{"compound": "hexagonal wurtzite Al0.86B0.14N(0001) slab between the N-terminated (111) surfaces of two TaN electrodes shorted together", "system": "rock-salt TaN contacts strained to fit a film 8 cation layers thick, ordered alloy with the less common cation in zigzag chains, single polarization domain", "method": "RPBE on r2SCAN+rVV10 geometries", "remark": "not checked against measurements; an electrode reconstructed; an interface reacted", "electric field across the film thickness (negative when opposing the polarisation) [MV/cm]": 3.6}
{"compound": "w-Al0.67Sc0.33N(0001) capacitor (Pd(001) electrodes, shorted, V = 0)", "system": "8 cation layers thick, ordered alloy with minority cations in zigzag chains, fcc Pd strained to match the film, abrupt interfaces, single domain", "method": "TASK on r2SCAN+rVV10 geometries", "remark": "not checked against measurements; the electrode is strained by up to 6.7%; an electrode reconstructed", "electric field across the film thickness (negative when opposing the polarisation) [MV/cm]": -3.6}
{"compound": "a shorted capacitor of monoclinic (P21/c) ZrO2 (001) between RuAl(110) electrodes", "system": "8 cation planes thick, clamped to the polar phase's lattice, twofold axis a along the polar phase's long axis, CsCl-type RuAl strained to fit the film, abrupt single-domain model", "method": "RPBE on r2SCAN+rVV10 geometries", "remark": "not checked against measurements", "magnitude of E_⊥ in the film [MV/cm]": 0.4}
{"compound": "short-circuited WSi2(110)/wurtzite Al0.86Sc0.14N(0001)/WSi2(110) capacitor", "system": "8 cation planes thick, ordered alloy with zigzag chains of the rarer cation, tetragonal WSi2 strained to fit the film, abrupt single-domain model", "method": "PBEsol on r2SCAN+rVV10 geometries", "remark": "not checked against measurements; the electrode is strained by up to 7.7%; an electrode reconstructed", "electric field across the film thickness (negative when opposing the polarisation) [MV/cm]": 2.2}
{"compound": "a shorted capacitor of polar (Pca21) Hf0.5Zr0.5O2 (111) between Rh(111) electrodes", "system": "6 cation planes thick, ordered alloy, fcc Rh strained to fit the film, abrupt single-domain model, polarization counted from cubic fluorite, with 1/2 F added for each outermost cation at its top interface, polarized toward the top interface", "method": "PBEsol on r2SCAN+rVV10 geometries", "remark": "not checked against measurements; rough, as the potential in the film isn't linear; the film became distorted at an interface", "electric field across the film thickness (negative when opposing the polarisation) [MV/cm]": 1.7}
{"compound": "ferroelectric o-phase (Pca21) Hf0.5Zr0.5O2 (001) layer between two grounded Mo (110) contacts", "system": "8 cation planes thick, ordered alloy, bcc Mo strained to fit the film, single domain, polarization counted from cubic fluorite, with Ge in place of all the outermost cations at its top interface, polarized toward the top interface", "method": "RPBE on r2SCAN+rVV10 geometries", "remark": "not checked against measurements; an interface reacted", "electric field across the film thickness (negative when opposing the polarisation) [MV/cm]": -2.4}
{"compound": "a shorted capacitor of polar (Pca21) Hf0.5Zr0.5O2 (001) between TaN(001) electrodes", "system": "8 cation planes thick, ordered alloy, rock-salt TaN strained to fit the film, abrupt single-domain model, polarization counted from cubic fluorite", "method": "PBEsol on r2SCAN+rVV10 geometries", "remark": "not checked against measurements; the electrode is strained by up to 6.9%", "electric field across the film thickness (negative when opposing the polarisation) [MV/cm]": -2.4}
{"compound": "a shorted capacitor of polar (Pca21) Hf0.5Zr0.5O2 (001) between O-ended IrO2(100) electrodes", "system": "8 cation planes thick, ordered alloy, rutile IrO2 strained to fit the film, abrupt single-domain model, polarization counted from cubic fluorite, with 1/2 O removed for each outermost cation at its top interface, polarized toward the top interface", "method": "r2SCAN+rVV10", "remark": "not checked against measurements; an electrode reconstructed; the film became distorted at an interface", "electric field across the film thickness (negative when opposing the polarisation) [MV/cm]": -10.5}
{"compound": "short-circuited metal-insulator-metal stack of hexagonal wurtzite GaN(0001) with IrO2-terminated SrIrO3(001) on both sides", "system": "8 cation planes, cubic perovskite SrIrO3 adopting the film's in-plane lattice, monodomain film", "method": "RPBE on r2SCAN+rVV10 geometries", "remark": "not checked against measurements; an electrode reconstructed; an interface reacted; sensitive to spin", "electric field across the film thickness (negative when opposing the polarisation) [MV/cm]": -0.9}
{"compound": "ferroelectric o-phase (Pca21) HfO2 (111) layer between two grounded Ru (0001) contacts", "system": "6 cation planes thick, hcp Ru strained to fit the film, abrupt single-domain model, polarization counted from cubic fluorite, with 1 O added for each outermost cation at its top interface, polarized toward the top interface", "method": "PBEsol on r2SCAN+rVV10 geometries", "remark": "not checked against measurements", "electric field across the film thickness (negative when opposing the polarisation) [MV/cm]": 5.2}
{"compound": "short-circuited TiN(111)/Pca2_1-Hf0.5Zr0.5O2(001)/TiN(111) heterostructure with each electrode terminated by its Ti plane", "system": "8 cation planes across the film, ordered alloy, misfit taken up by straining the rock-salt TiN, abrupt single-domain approximation, P measured from cubic fluorite, 1/6 O inserted per terminal cation at the top interface, upward polarization", "method": "LDA on r2SCAN+rVV10 geometries", "remark": "not checked against measurements; sensitive to spin", "electric field across the film thickness (negative when opposing the polarisation) [MV/cm]": -0.9}
{"compound": "ferroelectric o-phase (Pca21) ZrO2 (001) layer between two grounded W (110) contacts", "system": "8 cation planes thick, bcc W strained to fit the film, abrupt single-domain model, polarization counted from cubic fluorite, with 1/2 O added for each outermost cation at its top interface, polarized away from the top interface", "method": "PBEsol on r2SCAN+rVV10 geometries", "remark": "not checked against measurements", "electric field across the film thickness (negative when opposing the polarisation) [MV/cm]": 2.1}
{"compound": "ferroelectric o-phase (Pca21) Hf0.5Zr0.5O2 (001) layer between two grounded W (110) contacts", "system": "N = 8 cation planes, ordered solid solution, bcc W coherently strained to the film, abrupt single-domain slab, P measured from cubic Fm-3m fluorite, one monolayer of Ti in place of the top electrode's first plane, polarized away from the top interface", "method": "r2SCAN+rVV10", "remark": "not checked against measurements", "electric field across the film thickness (negative when opposing the polarisation) [MV/cm]": 5.0}
{"compound": "ferroelectric o-phase (Pca21) ZrO2 (001) layer between two grounded Zr (0001) contacts", "system": "film thickness: 8 cation planes, electrodes: hcp Zr strained to the film, interfaces: abrupt, single domain, P reference: cubic fluorite", "method": "r2SCAN+rVV10", "remark": "not checked against measurements; the electrode is strained by up to 6.2%; an electrode reconstructed", "electric field across the film thickness (negative when opposing the polarisation) [MV/cm]": -0.9}
{"compound": "a shorted capacitor of wurtzite Al0.86Sc0.14N (0001) between N-ended VN(111) electrodes", "system": "8 cation planes thick, ordered alloy with zigzag chains of the rarer cation, rock-salt VN strained to fit the film, abrupt single-domain model", "method": "RPBE on r2SCAN+rVV10 geometries", "remark": "not checked against measurements; an electrode reconstructed", "electric field across the film thickness (negative when opposing the polarisation) [MV/cm]": 0.8}
{"compound": "a shorted capacitor of polar (Pca21) Hf0.5Zr0.5O2 (001) between RuAl(110) electrodes", "system": "8 cation planes thick, ordered alloy, CsCl-type RuAl strained to fit the film, abrupt single-domain model, polarization counted from cubic fluorite, with 1/2 O added and 1/2 H added for each outermost cation at its top interface, polarized toward the top interface", "method": "LDA on r2SCAN+rVV10 geometries", "remark": "not checked against measurements", "electric field across the film thickness (negative when opposing the polarisation) [MV/cm]": 1.4}